Computed values

Calculations on the reaction N-H* + SiMe3(NEt2) → N-SiMe3* + HNEt2 (SiMe3(NEt2) = (diethylamino)trimethylsilane) on amorphous Si3N4 with 4.3×10¹⁴ cm⁻² NH2 and 4.3×10¹⁴ cm⁻² NH (1.16 nm² cell) with r2SCAN+rVV10 (remark: its edge-sharing tetrahedra may be unusually reactive; one patch of a glass that a learned potential made; the slab has a lower form) yield a length of the new Si-N bond in the product of 1.75 Å.